Calculated properties

[r2SCAN+rVV10] Pca21-phase ZrO₂ doped with 6.25% Al and 3.12% Si (cation-site basis) and containing 1.56% compensating O vacancies (O-site basis), zero stress, single Zr₂₉Al₂SiO₆₃ SQS, homogeneous polarization switching via Pbcm, O ions crossing the cation planes (remark: the polar phase is strongly distorted): average volume per cation in the transition-state structure = 32.90 Å^3, theoretical band gap Eg (at the transition state) = 3.98 eV
[r2SCAN+rVV10] zinc blende AlN with B on 8.33% of the cation sites and La on 8.33% of the cation sites, stress-free, one quasi-random Al40B4La4N48 cell: volume/cation = 21.60 Å^3
[r2SCAN+rVV10] Pca2₁ Hf₀.₅Zr₀.₅O₂ with Sc on 6.25% and W on 3.12% of the cation sites, zero stress, single Zr₁₅Hf₁₄Sc₂WO₆₄ SQS, lowest-energy unconstrained switching path found, 32 f.u. reversed: average volume per cation in the transition-state structure = 33.64 Å^3, theoretical band gap Eg (at the transition state) = 3.44 eV
[r2SCAN+rVV10] polar orthorhombic (Pca21) HfO₂ with La on 12.5% of the cation sites and compensating vacancies on 3.12% of the O sites, (001) film, 0% biaxial strain, Hf₂₈La₄O₆₂ SQS cell, homogeneous polarization switching via Pbcm with O crossing the cation planes (remark: includes an atom's hop to another site): average volume per cation in the transition-state structure = 34.30 Å^3, theoretical band gap Eg (at the transition state) = 3.52 eV
[r2SCAN+rVV10] zinc blende GaN co-doped with 4.17% Be and 4.17% Ge on the cation sites, relaxed lattice parameters and positions (zero stress), one Ga₄₄Be₂Ge₂N₄₈ SQS, no configurational averaging: volume/cation = 22.29 Å^3
[r2SCAN+rVV10] polar orthorhombic (Pca21) Hf₀.₇₅Zr₀.₂₅O₂ with Mg on 6.25% of the cation sites and compensating vacancies on 3.12% of the O sites, zero stress, single Hf₂₃Zr₇Mg₂O₆₂ SQS, lowest-energy unconstrained switching path found, 32 f.u. reversed: average volume per cation in the transition-state structure = 33.26 Å^3, theoretical band gap Eg (at the transition state) = 4.64 eV
[r2SCAN+rVV10] polar orthorhombic (Pca21) HfO₂ with Be on 3.12% of the cation sites and compensating vacancies on 1.56% of the O sites, (001) film with εxx = εyy = -2% in the film plane, one Hf₃₁BeO₆₃ SQS supercell, all polar units switched together via the tetragonal phase (remark: the tetragonal structure is distorted): average volume per cation in the transition-state structure = 32.31 Å^3, theoretical band gap Eg (at the transition state) = 4.79 eV
[r2SCAN+rVV10] polar orthorhombic (Pca21) HfO₂ with La on 6.25% of the cation sites and compensating vacancies on 1.56% of the O sites, film constrained in plane to the (001) net of the polar phase, biaxially strained by -3%, own lowest-energy orientation, alloy modeled by one Hf₃₀La₂O₆₃ SQS: volume/cation = 33.23 Å^3, σ∥ (mean in-plane stress, tensile positive) = -5.2 GPa
[r2SCAN+rVV10] Pca2₁ HfO₂ with Sc on 6.25% and Mo on 3.12% of the cation sites, zero stress, single Hf₂₉Sc₂MoO₆₄ SQS, lowest-energy unconstrained switching path found, 32 f.u. reversed: average volume per cation in the transition-state structure = 32.74 Å^3, theoretical band gap Eg (at the transition state) = 2.11 eV
[r2SCAN+rVV10] polar orthorhombic (Pca21) HfO₂ with Cr on 12.5% of the cation sites and compensating vacancies on 3.12% of the O sites, zero stress, single Hf₂₈Cr₄O₆₂ SQS, lowest-energy unconstrained switching path found, 32 f.u. reversed (remark: the saddle is unconfirmed): average volume per cation in the transition-state structure = 32.97 Å^3, theoretical band gap Eg (at the transition state) = 1.57 eV